sodium metagallate (R-3m, #166), (0001) plane strained biaxially by +3%, remaining dimensions unchanged | DD-RSH-CAM | computed band gap 6.25 eV
Ga4N3P (P-43m) | r²SCAN+D3(BJ)-ATM (remark: doubtful: the gap is so narrow that the bands may be crossed or inverted) | computed band gap 0.13 eV
cesium hexafluorobromate(V) (R-3m, #166), (11-20) plane strained biaxially by +2.25%, remaining dimensions unchanged | HISS+SOC | computed band gap 5.68 eV
SiGe (P63mc) | DFT-r2SCAN | computed band gap 0.79 eV [experiment: Si0.5Ge0.5 (alloy, amorphous): optical gap 1.43 eV (film, hydrogenated a-Si,Ge:H, about 50 at.% Ge, magnetron sputtered, Tauc plot)]
tetragonal perovskite barium metatitanate, biaxially strained by -0.8% in the (110) plane | DFT-HSE06 | computed band gap 3.27 eV [experiment: unstrained BaTiO3 (perovskite, P4mm): band gap 3.3 eV (approximate)]
CuAu (P-3m1), on the lattice of PtAu | r²SCAN+SOC | computed band gap 0.00 eV
Ga4P2AsSb (P3m1), on the lattice of Al4P2AsSb | DFT-r2SCAN | computed band gap 0.00 eV
Al4Fe4Ga3Zn (Imm2, #44) | DFT (LDA) | computed band gap 0.00 eV
triclinic La2O9W2 | DFT-HSE06 | computed band gap 4.48 eV
YFeOSe2 (C2/m) | HISS (remark: doubtful: the cell isn't fully relaxed) | computed band gap 0.00 eV
AgO2Pd (Pmna, #53) | DFT (LDA) | computed band gap 0.00 eV
Cl8Hg2PdRb2 (C2/m, #12), [010]–[001] shear strain: +1.5% | DFT-HSE06 | computed band gap 3.37 eV